Calculated properties

[RPBE//r2SCAN+rVV10] bare GaAs(001)-c(4×4) (β structure), reaction H2Se(g) → SeH* + H* (dissociative adsorption) at the two atoms of one dimer (bare As and bare As), site: central dimer of a block, cell area: 1.28 nm² (remark: not checked against measurements): E_ads before reaction (negative = bound) = 0.09 eV, E(product) − E(separated reactants) = 0.99 eV
[DD-RSH-CAM] luzonite-type Ga₀.₇₅Al₀.₂₅As, Cr on the Ga site, ordered alloy (remark: less sure for a partly filled d or f shell; a charge may not be stable; this method missed its lab check): (0/+1) level relative to the valence band maximum = 0.00 eV, (0/+1) level's depth below the conduction band minimum = 1.89 eV
[binary-encounter-Bethe (BEB) theory on G0W0 levels//ωB97X-D3(BJ)] gaseous AlCl2(NHMe), name: dichloro(methylamido)aluminium (remark: not checked against measurements): electron energy at the ionization cross section maximum = 70 eV
[rev-vdW-DF2] the reaction N2O* → NO* + N* on Ir(111) precovered with 7.8 CO per nm², 1.03 nm² cell (remark: not checked against measurements; the layer rearranges into a higher form than its reference, and a lower one may exist): reaction energy E_rxn, non-interacting separate adsorbates = -0.95 eV
[PBEsol] anatase TiO2 with 1 Ga for Ti and 1 Sb for Ti in 16 formula units, lowest arrangement found, stress-free, space group Pm, the ideal anatase cell's axes a ≤ b, single domain at 0 K and fixed strain (remark: the same calculation in r2SCAN+rVV10 missed its lab check): average total (electronic + ionic) dielectric constant = 45.6, zero-frequency relative permittivity along a = 55.7, static ε_r along b = 55.7, zero-frequency relative permittivity for E ∥ c = 25.5
[HSE06 on r2SCAN geometries] non-crystalline In–Ga–Zn oxide with [In]:[Ga]:[Zn] = 5:1:6, O atom (bonded to 1 In and 3 Zn; 3.72 Å from the defect) at interstitial H (charge +1; as a hydroxyl; nearest metals Zn at 2.4 Å, Zn at 2.4 Å, In at 2.6 Å, Ga at 2.7 Å and In at 2.9 Å) (remark: such values missed their lab check; a learned potential made the glass): electric quadrupole coupling constant C_Q of the O-17 nucleus = 1.44 MHz
[HSE06 ΔSCF on r2SCAN+rVV10 geometries] clean monoclinic ZrO₂(1̄11) surface, O atom (bonded to C and Si, and to Zr of the surface) of intact adsorbed SiMe3(OMe), areal coverage of 0.75 per square nanometer (remark: not checked against measurements; at best metastable, as a reacted form is lower): core-level O 1s binding-energy shift (relative to O bonded to C and Si in gaseous SiMe3(OMe)) = 0.55 eV
[PBEsol (partly with r2SCAN force constants) + T-matrix and Boltzmann transport] monoclinic Ga₂O₃, Fe interstitial, orientation-averaged, defect charge +3, spin moment 5 μ_B, neglecting scattering by free electrons and holes (remark: the same calculation in r2SCAN missed its lab check on dopants that give free carriers; the defect's scattering is probably a little low; leaves out scattering by the defect's spin or reorientation; rough, as a distortion around the defect is nearly unstable): lattice thermal conductivity κ_L (300 K, 1e17 defects/cm³) = 17.0 W m⁻¹ K⁻¹, lattice thermal conductivity (LTC) with 1 × 10^18 defects/cm^3 at room temperature = 16.8 W m⁻¹ K⁻¹, k_L (300 K, defect conc. 1e19 cm⁻³) = 15.7 W m⁻¹ K⁻¹, κ_latt(300 K) at a defect concentration of 1×10²⁰ cm⁻³ = 10.8 W m⁻¹ K⁻¹, phononic thermal conductivity at room temperature with 1 × 10²¹ defects per cubic centimetre = 5.11 W m⁻¹ K⁻¹